DFT results

compound & space group & case & experiment & functional & result \\
\hline
Li6O2ClBr & P4/mmm & neutral Li vacancy (2-fold site), 30-atom cell & - & HSEsol & calculated widest gap in the density of states around E$_{F}$ 5.097 eV; calculated energy gap between occupied and unoccupied states 0.272 eV; total spin magnetic moment of the cell 1 μB; max. atomic spin moment m$_{s}$ 0.364 μB \\
tetragonal perovskite TiBaO$_{3}$ & - & - & band gap 3.2 eV (undoped) & SCAN & calculated widest gap in the density of states around E$_{F}$ 2.150 eV; calculated energy gap between occupied and unoccupied states 2.150 eV \\